## BrCl₅GaLuRb₂ (P1, no. 1)
DFT (PBEsol) results
remark: doubtful: the cell and its end members may not have kept one structure
ΔE_mix vs. R-3 Rb₂LuGaBr₆ and R-3 Rb₂LuGaCl₆: -1.668 meV atom⁻¹